Calculated properties

uncovered (0001) face of titanium, O atom (in OH; bonded to H, and to 3 Ti of the surface) of reacted acetic acid (split into C2H3O (on Ti) and OH (on Ti)), coverage 0.84 per nm² by r²SCAN ΔSCF on r²SCAN+rVV10 geometries (remark: not checked against measurements; other products may be lower) => core-level O 1s binding-energy shift (relative to O bonded to H and C in gaseous AcOH, after adding the adsorbate-free surface's work function) -2.75 eV, initial-state part of the O 1s shift (relative to O bonded to H and C in gaseous AcOH, after adding the adsorbate-free surface's work function) 0.87 eV, final-state (screening) part of the O 1s shift (relative to O bonded to H and C in gaseous AcOH, after adding the adsorbate-free surface's work function) -3.62 eV
(0001) surface of β-Si3N4 with NH2 and NH coverages of 6.0 and 6.0 nm⁻², O atom (in C5H4F3O2, which has no bond to the surface; bonded to C; accepting 2 H bonds from N; one of 2 alike) of reacted trifluoroacetylacetone (enol) (split into C5H4F3O2 (with no bond to the surface) and H (on N)), coverage 0.67 per nm² by r²SCAN ΔSCF on r²SCAN+rVV10 geometries (remark: not checked against measurements; other products may be lower) => core-level O 1s binding-energy shift (relative to O bonded to C in gaseous Htfac) -3.04 eV, initial-state part of the O 1s shift (relative to O bonded to C in gaseous Htfac) -1.97 eV, final-state (screening) part of the O 1s shift (relative to O bonded to C in gaseous Htfac) -1.07 eV
baddeleyite-type hafnium dioxide, defect pair of Nb replacing Hf and the F interstitial, charge 0, atom: O with 1 Nb at 1.95 Å and 2 Hf at 2.11 to 2.15 Å, 1.9 Å from the defect by PBEsol ΔSCF on r²SCAN geometries (remark: such values missed their lab check) => core-level O 1s binding-energy shift (relative to the same site in the perfect crystal) 0.31 eV, core-level O 1s binding-energy shift (relative to the mean over O's sites in the perfect crystal) 0.07 eV
amorphous InGaZnO_x (In/Ga/Zn molar ratio 2/3/1), O atom (neighbours Zn at 1.89 Å (which has 4 O), In at 2.04 Å (4 O), In at 2.20 Å (6 O)), defect-free, quenched sample 3 by r²SCAN ΔSCF (remark: not checked against measurements; a learned potential made the glass) => core-level O 1s binding-energy shift (relative to its element's mean in the defect-free film) -0.83 eV
bare MgO(100), O atom (bonded to C and Si, and to Mg of the surface; one of 4 alike) of intact adsorbed Si(OEt)4, coverage 0.71 per nm² by PBEsol ΔSCF on r²SCAN+rVV10 geometries (remark: not checked against measurements) => core-level O 1s binding-energy shift (relative to O bonded to C and Si in gaseous Si(OEt)4) -1.13 eV
amorphous indium-gallium oxide (2:1 In:Ga), O atom (neighbours Ga at 1.86 Å (which has 4 O), In at 2.12 Å (6 O), In at 2.14 Å (5 O); 2.58 Å from the defect) at interstitial H (charge -1; as H on metal; nearest metals In at 1.8 Å, In at 1.8 Å, Ga at 3.0 Å, Ga at 3.1 Å and In at 3.3 Å) by HSE06 ΔSCF on r²SCAN geometries (remark: not checked against measurements; a learned potential made the glass; usually not the lowest form at this charge; without the cell's charged background, about 0.2 eV higher per unit of positive charge) => core-level O 1s binding-energy shift (relative to its element's mean in the defect-free film) -0.71 eV
clean hexagonal La2O3(0001), surface O atom (bonded to H and 3 La; donating an H bond to O; 0.4 Å above the adsorbate-free surface's top heavy atom) beside reacted HCOOH (split into CHO2 (on La) and H (on O)), coverage 0.83 per nm² by HSE06 ΔSCF on r²SCAN+rVV10 geometries (remark: its lab check passed, but had no case like this; the substrate's O line converged slowly; other products may be lower; a little less sure, as it converged slowly) => core-level O 1s binding-energy shift (relative to the substrate's own line) 2.71 eV
HfO2 on SiO2 (both amorphous), O atom (bonded to 1 Si at 1.66 Å and 2 Hf at 2.01 to 2.36 Å; 5.2 Å from the defect's centre; 1.1 Å into the amorphous HfO2 from the interface) at an O vacancy with added H (charge +3; 0.9 Å into the amorphous HfO2 from the interface) in a stack by PBEsol ΔSCF on HSE06 geometries (remark: atoms' shifts narrowly missed their lab check; one small model of the interface; includes a wider rearrangement of the stack; atoms move off their sites; the passivant doesn't stay bonded at the defect) => core-level O 1s binding-energy shift (relative to the same atom without the defect) 1.15 eV, initial-state part of the O 1s shift (relative to the same atom without the defect) 1.25 eV, final-state (screening) part of the O 1s shift (relative to the same atom without the defect) -0.10 eV
amorphous InGaZnO_x (In/Ga/Zn molar ratio 2/1/3), O atom (neighbours Ga at 1.89 Å (which has 5 O), In at 2.15 Å (5 O), In at 2.16 Å (6 O); 2.78 Å from the defect) at interstitial H (charge -1; as H on metal; nearest metals Zn at 1.9 Å, In at 1.9 Å, Zn at 2.1 Å, Zn at 2.2 Å and In at 3.4 Å) by LAK ΔSCF on r²SCAN geometries (remark: not checked against measurements; a learned potential made the glass; usually not the lowest form at this charge; includes a lasting rearrangement of the glass; without the cell's charged background, about 0.2 eV higher per unit of positive charge) => core-level O 1s binding-energy shift (relative to its element's mean in the defect-free film) -0.63 eV
alpha-quartz silicon dioxide, defect pair of Al replacing Si and the Li interstitial, charge 0, atom: O with 1 Si at 1.60 Å, 1 Al at 1.77 Å and 1 Li at 1.92 Å, 1.8 Å from the defect by HSE06 ΔSCF on r²SCAN geometries (remark: such values missed their lab check) => core-level O 1s binding-energy shift (relative to the perfect crystal) -0.74 eV